{"compound": "gaseous ZrCl3(NHtBu)", "system": "name: (tert-butylamido)trichlorozirconium", "method": "ωB97X-D3(BJ)", "shortest central atom–ligand distance d(Zr–Cl) [Å]": 2.332, "max. central atom-ligand distance d(Zr-Cl) [Å]": 2.350, "r(Zr-N) [Å]": 1.980, "Cl-Zr-Cl bond angle (min.) [deg]": 110, "max. bond angle Cl-Zr-Cl [deg]": 111, "smallest Cl–Zr–N valence angle [deg]": 104}
{"compound": "gaseous ZrCl4(CO)⁻", "system": "doublet, anion of: carbonyltetrachlorozirconium", "method": "ωB97X-D3(BJ)", "shortest central atom–ligand distance d(Zr–Cl) [Å]": 2.403, "max. central atom-ligand distance d(Zr-Cl) [Å]": 2.436, "r(Zr-C) [Å]": 2.254, "smallest C–Zr–Cl valence angle [deg]": 79, "largest ∠C–Zr–Cl [deg]": 157, "Cl-Zr-Cl bond angle (min.) [deg]": 94}
{"compound": "gaseous ZrCl3(NHiPr)", "method": "PBE0-D3(BJ)", "r_min(Zr–Cl), centre to ligand [Å]": 2.338, "maximum centre–ligand Zr–Cl bond distance [Å]": 2.351, "d(Zr-N), centre to ligand [Å]": 1.972, "intrinsic atomic orbital partial charge on the central zirconium [e]": 1.31, "q_Bader(Zr), central atom [e]": 2.38}
{"compound": "gaseous ZrCl3(NEtMe)", "system": "name: trichloro(ethylmethylamido)zirconium", "method": "ωB97X-D3(BJ)", "shortest central atom–ligand distance d(Zr–Cl) [Å]": 2.339, "max. central atom-ligand distance d(Zr-Cl) [Å]": 2.354, "r(Zr-N) [Å]": 1.964, "Cl-Zr-Cl bond angle (min.) [deg]": 110, "max. bond angle Cl-Zr-Cl [deg]": 112, "smallest Cl–Zr–N valence angle [deg]": 107}
{"compound": "gaseous ZrCl4(py)", "system": "name: tetrachloro(pyridine)zirconium", "method": "ωB97X-D3(BJ)", "shortest central atom–ligand distance d(Zr–Cl) [Å]": 2.341, "max. central atom-ligand distance d(Zr-Cl) [Å]": 2.353, "r(Zr-N) [Å]": 2.439, "Cl-Zr-Cl bond angle (min.) [deg]": 96, "max. bond angle Cl-Zr-Cl [deg]": 119, "smallest Cl–Zr–N valence angle [deg]": 82}
{"compound": "gaseous ZrCl3(dmp)", "system": "name: trichloro(3-dimethylaminopropyl)zirconium", "method": "ωB97X-D3(BJ)", "shortest central atom–ligand distance d(Zr–Cl) [Å]": 2.357, "max. central atom-ligand distance d(Zr-Cl) [Å]": 2.376, "centre-to-ligand Zr–C distance [Å]": 2.221, "r(Zr-N) [Å]": 2.412, "smallest C–Zr–Cl valence angle [deg]": 91, "largest ∠C–Zr–Cl [deg]": 128}
{"compound": "gaseous ZrCl3(NSi2H6)", "system": "NSi2H6: disilylamido", "method": "PBE0-D3(BJ)", "r_min(Zr–Cl), centre to ligand [Å]": 2.331, "maximum centre–ligand Zr–Cl bond distance [Å]": 2.343, "d(Zr-N), centre to ligand [Å]": 2.004, "intrinsic atomic orbital partial charge on the central zirconium [e]": 1.31, "q_Bader(Zr), central atom [e]": 2.39}
{"compound": "gaseous ZrCl3(NC4H8)", "system": "name: trichloro(pyrrolidino)zirconium", "method": "ωB97X-D3(BJ)", "shortest central atom–ligand distance d(Zr–Cl) [Å]": 2.338, "max. central atom-ligand distance d(Zr-Cl) [Å]": 2.353, "r(Zr-N) [Å]": 1.961, "Cl-Zr-Cl bond angle (min.) [deg]": 110, "max. bond angle Cl-Zr-Cl [deg]": 114, "smallest Cl–Zr–N valence angle [deg]": 106}
{"compound": "gaseous ZrCl4⁺", "system": "doublet, cation of: zirconium tetrachloride", "method": "ωB97X-D3(BJ)", "shortest central atom–ligand distance d(Zr–Cl) [Å]": 2.260, "max. central atom-ligand distance d(Zr-Cl) [Å]": 2.402, "Cl-Zr-Cl bond angle (min.) [deg]": 68, "max. bond angle Cl-Zr-Cl [deg]": 117}
{"compound": "gaseous ZrCl3(NHEt)", "method": "PBE0-D3(BJ)", "r_min(Zr–Cl), centre to ligand [Å]": 2.337, "maximum centre–ligand Zr–Cl bond distance [Å]": 2.350, "d(Zr-N), centre to ligand [Å]": 1.974, "intrinsic atomic orbital partial charge on the central zirconium [e]": 1.32, "q_Bader(Zr), central atom [e]": 2.38}